DFT results

DFT (PBE) run on Mg2O6SnTi in R3 finished: hole mass (harmonic mean over directions) = 1.601 m_e
PET-MAD-S 1.6 (machine-learned potential) run on AlB3N2P2 in Cm finished: energy of formation = -0.50 eV/atom
DFT (r2SCAN) run on Al2SSe, free-standing 2D crystal finished: calculated smallest direct gap = 3.025 eV
DFT (PBE) run on zinc-blende BiGa finished: density of states within about 0.2 eV of the Fermi level = 0.112 states/eV per atom